DFT results

O interstitial near the interface between Al2O3 and As-terminated In0.5Ga0.5As(001), 0.4 Å into the In0.5Ga0.5As from interface 1, the upper As-terminated (001) face of In0.5Ga0.5As against Al2O3, bonded to 3 Al at charge 0, bonded to 3 Al at charge -2 by HSE06 (remark: one site in one model; the defect moves or rebonds away from this site; its depth differs with its charge; this method missed its lab check) => isotropic As-75 hyperfine coupling of the atom with the most spin (charge state -1) 6.5 MHz